Calculated properties

crystal & space group & system & functional & result & observed \\
\hline
In$_{2}$MoO$_{6}$ (indium molybdenum oxide) & No. 193 & - & r²SCAN & net magnetization 0.00 Bohr magnetons per atom & - \\
Y$_{3}$Fe$_{4}$Si$_{6}$ (yttrium iron silicide) & No. 65 & - & r²SCAN & crystallographic density D$_{x}$ 5.15 g/cc; formation energy with respect to competing phases 17 meV per atom; E$_{coh}$ 5.13 eV per atom; DOS at the Fermi level 0.31 per eV per atom & - \\
Ba$_{2}$InCrN$_{4}$ (barium indium chromium nitride) & No. 2 & - & r²SCAN & net magnetization 0.00 Bohr magnetons per atom & - \\
Ta$_{2}$NbCo$_{9}$ intermetallic & No. 164 & (0001) surface plane & r²SCAN & surface formation energy 2.53 J/m^2 & - \\
WNiCu$_{2}$ intermetallic & No. 26 & - & r²SCAN & net magnetization 0.00 Bohr magnetons per atom & - \\
2H-BaMnO$_{3}$ & No. 194 & - & HSE06 & calculated energy band gap 3.92 eV & - \\
Ti2RuCu2 & I4/mmm & (105) surface & LDA & surface formation energy 2.47 J/m^2 & - \\
AcInTeSe & I-4m2 & - & optB86b-vdW & formation enthalpy -1.15 eV per atom & - \\
ScNbN$_{2}$ (scandium niobium nitride) & No. 194 & - & r²SCAN & formation enthalpy -1.87 eV per atom & - \\
CsGaO2 & I-42d & - & r2SCAN+rVV10 & V/N 17.5 Å3/atom & - \\
LaMg$_{3}$N$_{3}$ (lanthanum magnesium nitride) & No. 187 & - & r²SCAN & net magnetization 0.00 Bohr magnetons per atom & - \\
AuYF₆ & No. 33 & - & r2SCAN+rVV10 & net magnetization 0.00 Bohr magnetons per atom & - \\
Cr2 O12 Si5 & No. 1 & - & r2SCAN+U & crystallographic density D$_{x}$ 2.75 g/cc & - \\
MoGaB (molybdenum gallium boride) & No. 164 & - & r²SCAN & crystallographic density D$_{x}$ 7.80 g/cc; E$_{coh}$ 5.17 eV per atom; DOS at the Fermi level 0.386 per eV per atom & - \\
Sc$_{3}$TiMnP$_{5}$ (scandium titanium manganese phosphide) & No. 186 & - & r2SCAN+rVV10 & formation enthalpy -1.35 eV per atom & - \\
Ba3P2F4 & P4/mmm & - & r²SCAN & crystallographic density D$_{x}$ 4.30 g/cc; formation energy with respect to competing phases 89 meV per atom; E$_{coh}$ 4.86 eV per atom & - \\
BeCdSn$_{2}$As$_{4}$ (beryllium cadmium tin arsenide) & No. 121 & (102) surface plane & r2SCAN+rVV10 & surface formation energy 0.80 J/m^2 & - \\
Mg$_{8}$VO$_{9}$ (magnesium vanadium oxide) & No. 162 & - & r²SCAN & crystallographic density D$_{x}$ 3.84 g/cc; formation energy with respect to competing phases 5 meV per atom; E$_{coh}$ 5.33 eV per atom & - \\
Li$_{2}$FeF$_{4}$ (lithium iron fluoride) & No. 141 & - & r2SCAN+U & net magnetization 0.00 Bohr magnetons per atom & - \\
CuCo$_{2}$O$_{4}$ (copper cobalt oxide) & No. 141 & - & r2SCANh & r2SCANh band gap 1.84 eV & CuCo2O4 (spinel, Fd-3m): optical gap = 1.38 eV (powder, direct transition, 32 nm crystallites, diffuse reflectance) \\
PtTiF4 & Pmma & - & r2SCAN+U & crystallographic density D$_{x}$ 5.29 g/cc; formation energy with respect to competing phases 417 meV per atom; DOS at the Fermi level 0.28 per eV per atom & - \\
NaNiOsO$_{4}$ (sodium nickel osmium oxide) & No. 26 & - & r2SCAN+U & crystallographic density D$_{x}$ 7.55 g/cc; DOS at the Fermi level 0.207 per eV per atom & - \\
Bi$_{2}$O$_{3}$ (bismuth oxide) & No. 19 & - & r²SCAN & crystallographic density D$_{x}$ 9.80 g/cc; formation energy with respect to competing phases 87 meV per atom; E$_{coh}$ 3.81 eV per atom & Bi2O3 (P21/c): cohesive energy = 1735.6 kJ/mol (298 K, standard enthalpy of atomisation); Bi2O3 (α (bismite), P21/c): density = 9.371 g/cm³ (298 K, X-ray density) \\
Mn$_{7}$Co$_{9}$B$_{4}$ (manganese cobalt boride) & No. 65 & - & r²SCAN & formation enthalpy -0.19 eV per atom & - \\